DFT results

Compound; Symmetry; Functional; Result
W₁₀Se₁₉; Imm2; r2SCAN+rVV10; mean atomic volume 21.3 Å^3/atom
AuSc₂₃Se₂₄S₂₄; P1; r2SCAN meta-GGA; B_0 53 GPa
BaNiO₂; Cmcm; r2SCAN meta-GGA; B_0 85 GPa
Ca3Ga2Sn3O12; I-42d; r2SCAN meta-GGA; formation energy from the elements -2.40 eV/atom